DFT results

r²SCAN on HSE06 geometries run on h-BN (No. 194), boron antisite on the nitrogen site complexed with a vacancy on the nitrogen sublattice, at the measured lattice, charge 0, spin 1/2, about Cs symmetry, nucleus: B with 1 N at 1.49 Å and 1 B at 1.63 Å, 1.63 Å from the atom with the most spin (remark: in a test radical the isotropic part was over 25% off the all-electron value) finished: isotropic ¹¹B hyperfine coupling constant = 28.4 MHz, A_dip(¹¹B) (A∥ = A_iso + 2A_dip) = 12.5 MHz